First-principles data

alpha-quartz SiO2(10-10) carrying 7.6 vicinal silanols per square nanometre, band of the Si-O stretch of OH bonded to Si (one mode per cell) at the reacting site before the step O-H* + SiMe3(NMe2) → O-SiMe3* + HNMe2, 1.3 nm² supercell by rev-vdW-DF2 => mean bond distance of the stretching bonds 1.649 Å